Calculated properties

When the reaction CH3CHO* → CH3CO* + H* on Rh(111) is calculated with r2SCAN+rVV10//rev-vdW-DF2 (remark: the same calculation in rev-vdW-DF2 missed its lab check; the saddle is mainly another motion than the bond's breaking; the slab's lower magnetic state isn't used), the activation barrier from the adsorbed reactant is 0.27 eV and the energy of the transition state relative to the gas-phase reactant is -1.01 eV.